Computed values

With PBEsol, we obtain for the (110) surface of La5As4Bi (I4/mmm) (9.3 Å film) a density of electronic states g(E) within roughly 0.2 eV on either side of the Fermi level of 0.066 states/eV per atom.
With PBEsol, we obtain for the TiZrN2(10-10) surface (P-3m1) (9.0 Å thin film) a density of electronic states g(E) within roughly 0.2 eV on either side of the Fermi level of 0.449 states/eV per atom.
With r²SCAN, we obtain for the (10-10) surface of ScTi2Zn6 (P6/mmm) (19.1 Å film) a density of electronic states g(E) within roughly 0.2 eV on either side of the Fermi level of 0.894 states/eV per atom.
Calculations on the TaTiSi(1 0 0) surface (P4/nmm) (10.7 Å thin film) with r²SCAN yield a density of electronic states g(E) within roughly 0.2 eV on either side of the Fermi level of 0.758 states/eV per atom.
With r²SCAN, we obtain for the Ga2FeY8(1 0 0) surface (C2/m) (8.5 Å thin film) a density of electronic states g(E) within roughly 0.2 eV on either side of the Fermi level of 0.616 states/eV per atom.
With HSE06, we obtain for CoFe2 (P-3m1) a density of electronic states g(E) within roughly 0.2 eV on either side of the Fermi level of 0.263 states/eV per atom, a spin polarization P close to the Fermi level of -26.59 % and a largest local magnetic moment (spin contribution) of 3.115 μB.
With HSE06, we obtain for the MoTi3C4(1 0 0) surface (I4/mmm) (10.7 Å thin film) a density of electronic states g(E) within roughly 0.2 eV on either side of the Fermi level of 0.217 states/eV per atom.
Calculations on Ca2Ni2GaC (Immm) with r²SCAN+rVV10 yield a density of electronic states g(E) within roughly 0.2 eV on either side of the Fermi level of 0.409 states/eV per atom.
With optB88-vdW, we obtain for a (001) surface slab of Ti3SiC (thickness ≈ 12 Å, indices referred to the ordered cell) a density of electronic states g(E) within roughly 0.2 eV on either side of the Fermi level of 0.858 states/eV per atom.
Calculations on the (100) surface of V7Mo2 (C2/m) (4.5 Å film) with r²SCAN yield a density of electronic states g(E) within roughly 0.2 eV on either side of the Fermi level of 1.024 states/eV per atom.
With PBEsol, we obtain for Ru4Mo3W (P-6m2) a density of electronic states g(E) within roughly 0.2 eV on either side of the Fermi level of 0.882 states/eV per atom, a polycrystalline shear modulus in the Voigt-Reuss-Hill approximation of 132.3 GPa, a VRH Young's modulus of 347.2 GPa, an elastic constant C11 of 483.4 GPa, an elastic constant C12 of 252.8 GPa and an elastic constant C13 of 179.7 GPa.
With BEEF-vdW, we obtain for the (110) surface of HfZr4Zn (P4/mmm) (8.9 Å film) a density of electronic states g(E) within roughly 0.2 eV on either side of the Fermi level of 1.552 states/eV per atom.